ωB97M-V/SMD//B3LYP-D4 predicts that the oxidation of the Ga–P bond in the GaP cluster model Ga(OH)₂(H₂O)-PH₂ by H₂O₂ in aqueous solution (stepwise oxidation mechanism, +1 explicit H2O, 1 M etchant) (remark: this method missed its lab check; includes the metal's uptake of water; the metal may hold too few waters) has a reactant complex (RC) electronic energy relative to infinitely separated reactants of -62.0 kJ/mol, a relative electronic energy of TS1 (Ga–O bond forming, separated reactants = 0) of -24.0 kJ/mol, an electronic energy of INT1 (scissile bond intact, new group other than water bound to the metal) relative to the isolated reactants of -36.2 kJ/mol, a ΔE_elec of transition state TS2 (3-fold H transfer) vs. separated reactants of 36.4 kJ/mol, a relative electronic energy of intermediate 2 with the bond uncleaved and a new ligand other than water at the metal center (separated reactants = 0) of -28.8 kJ/mol and an E_el(product complex) − E_el(separated reactants) of -400.7 kJ/mol.
RPBE on r²SCAN geometries gives Ga substituting for W in amorphous Ta₄₀W₃₅Si₂₅ (site average) (remark: not checked against measurements; a learned potential made the glass; only 1 site gave a value; sites were chosen for an easy hop of the host's atom) a defect-pair binding energy with a neighbouring V_W (positive: attractive, negative: repulsive) of 0.14 eV, a migration barrier into a neighboring W vacancy of 1.59 eV and a ΔE_a vs W self-diffusion, vacancy hop (barrier difference − binding) of -1.14 eV.
DFT (PBEsol) predicts that anti-site disordering in cubic CoAl (space group Pm3̄m, #221) (S = 0.00, where S = 1 is full order and S = 0 a random alloy, magnetic moments started ferromagnetic) (remark: the lattice partly rebuilt itself on relaxing; a cell changed shape, which a film might not allow) has a root-mean-square displacement of atoms from their ideal lattice positions of 0.46 Å and a maximum principal strain across cells, referenced to the volume-matched perfect crystal, with an uncertainty of up to 2 percentage points of 10.9 %.
TASK predicts that an O vacancy near the interface of SiO₂ on Si₀.₅Ge₀.₅(001) at its own lattice constant (a-SiO₂ side of interface 1, d = 0.0 Å) (remark: one site in one model; shallow levels aren't counted) has a stable charge state for E_F from E_V to E_C in Si₀.₅Ge₀.₅ of 0.00 e.
rev-vdW-DF2 predicts that Rh(CH₂CHCH₂)(CO)₂* → Rh(CH₂CHCH₂)(CO)* + CO* over RhAl(110) terminated by Al and Rh, Al(CH₃) precoverage 4.0 nm⁻² (supercell area of 1.01 nm²) (remark: this method missed its lab check on clean surfaces' barriers) has a reverse barrier referenced to the products adsorbed separately of 0.90 eV, an E_TS − E(gas-phase reactant) of -2.45 eV and a ΔE_TS relative to the clean surface (gas-phase reference for both) of 0.23 eV.
DFT (r2SCAN) gives a Ga atom (bonded to 4 O; 3.52 Å from the defect) at an O vacancy holding one H (charge +1; as H on metal; the missing O was bonded to 1 In, 1 Ga and 1 Zn; nearest metals Ga at 2.1 Å, Zn at 2.1 Å, In at 2.7 Å, Ga at 2.7 Å and Zn at 3.1 Å) in amorphous In-Ga-Zn oxide (In:Ga:Zn = 1:4:1) (remark: such values missed their lab check; a learned potential made the glass) a gallium-71 quadrupolar coupling C_Q of -17.3 MHz and a quadrupolar asymmetry of 0.47.
PBE0-D3(BJ)//ωB97X-D3(BJ) predicts that the gas-phase ligand exchange Pt(CH3)3Cp + AlCl3 → Pt(CH3)2CpCl + Al(CH3)Cl2 (remark: not checked against measurements) has a ΔH_rxn at 298 K of 64.7 kJ/mol.
r²SCAN+rVV10 gives the etch step (*O)3Si(OCH3) + H2O(g) → (*O)2Si(OCH3)(OH) + *OH (H2O breaking the Si-O back bond) on (101) α-cristobalite SiO₂ bearing 4.9 OCH₃ groups per nm² (cell area 1.63 nm²) a final-state length of the newly formed Si–O bond of 1.65 Å and a final-state length of the newly formed O–H bond of 0.98 Å.
r²SCAN on r²SCAN+rVV10 geometries predicts that intact adsorbed AlCl3 on bare GaN(10-10) (coverage 1.01 per nm²) (remark: at best metastable, as a reacted form is lower) has a ΔVL on adsorption with respect to the adsorbate-free substrate of 0.67 eV.
binary-encounter-Bethe (BEB) theory on G0W0 levels//ωB97X-D3(BJ) predicts that gaseous GeHI3 (name: triiodogermane) (remark: this method missed its lab check) has a peak total electron-impact ionisation cross-section of 20.5 Å².
r²SCAN+rVV10 gives the band of the rock of CH3 bonded to Si (the lower in wavenumber of 2 such; one mode per cell) at the reacting site after the step O-H* + O-SiMe2(NMe2)* → (O)2SiMe2* + HNMe2 (earlier: SiMe2(NMe2)2 binds at O-H and loses NMe2 as HNMe2) on amorphous InGaZnO₄ surface model (OH coverage = 6.9 nm⁻²) (1.2 nm² surface cell) (remark: such values missed their lab check in r2SCAN+rVV10; one small patch, and a learned potential made the glass; the product may have lower forms) a harmonic vibrational frequency of 752 cm^-1.
LAK with a full core hole on r²SCAN geometries predicts that an O atom (neighbours In at 2.09 Å (which has 5 O), In at 2.11 Å (6 O), In at 2.28 Å (6 O), In at 2.46 Å (6 O)) in amorphous In-Ga oxide (In:Ga = 2:1) (defect-free, quenched sample 6, 1 eV broadening, energy scale calibrated to ZnO's measured peak) (remark: not checked against measurements; a learned potential made the glass) has a peak absorption cross section at the oxygen K edge (1st peak out of 4) of 1.16 Mb, a peak absorption cross section at the oxygen K edge (2nd peak out of 4) of 0.61 Mb, a maximum cross-section of the 3rd of 4 peaks in the O K-edge absorption spectrum of 0.67 Mb and an O K-edge XAS peak cross-section (peak 4 of 4) of 0.45 Mb.
B2GP-PLYP-D3(BJ)//ωB97X-D3(BJ) predicts that the gas-phase ion-pair formation e⁻ + ScCp2H → ScCpH⁺ + Cp⁻ + e⁻ (remark: not checked against measurements) has a thermodynamic threshold (T = 0 K) of 8.65 eV.
ωB97M-V/SMD//B3LYP-D4 gives the aqueous cleavage of the Si-N bond of Si(CH3)(NH2)2-NHSiH3 (a cluster model of SiCN) by OH⁻ with N(CH3)4⁺ (3 further explicit waters, etchant at 1 mol/L, its parts already together, associative path) (remark: this method missed its lab check) a reactant complex (RC) electronic energy relative to infinitely separated reactants of -43.4 kJ/mol, a relative electronic energy of TS1 (Si–O bond forming, separated reactants = 0) of -2.9 kJ/mol, a ΔE_elec of the intermediate (adduct) vs. separated reactants of -38.2 kJ/mol, an electronic energy of the second transition state (Si–N bond breaking with hydrogen transfer) with respect to the isolated reactants of -3.9 kJ/mol and an E_el(product complex) − E_el(separated reactants) of -88.1 kJ/mol.
DFT (r2SCAN) gives Zn2SnO4 (P4122) with In on 12.5% of the Zn sites (3.1×10²¹ cm⁻³) (periodic array of neutral dopants, site beside 4 O, at the undoped r2SCAN lattice, site symmetry 2) (remark: not checked against measurements; another form is close in energy, and other methods may prefer it) a (E_F − E_CBM)_SOC − (E_F − E_CBM)_noSOC for the rigid-band pristine host with the same number of electrons of -0.001 eV.
DFT (r2SCAN) predicts that an ordered alloy formed by replacing 1 out of every 16 Si atoms with S in Si (space group Fd3̄m, #227) (charge-neutral Si₁₅S cell with R3m symmetry, under [111] uniaxial tensile stress, remaining stresses zero) (remark: the cell distorts with no load, and only one orientation of that was followed; a metastable form, as the cell has a lower one with no load) has a spacing of the Si-Si neighbours stretched most by the load at 12.5% strain in tension of 2.623 Å, a spacing of the Si-Si neighbours stretched most by the load at 15% strain in tension of 2.706 Å, a spacing of the Si-Si neighbours stretched most by the load at 16.5% strain in tension of 2.786 Å, a spacing of the Si-Si neighbours stretched most by the load at 17.5% strain in tension of 2.838 Å, a spacing of the Si-Si neighbours stretched most by the load at 18.8% strain in tension of 2.928 Å and a spacing of the Si-Si neighbours stretched most by the load at 20% strain in tension of 3.047 Å.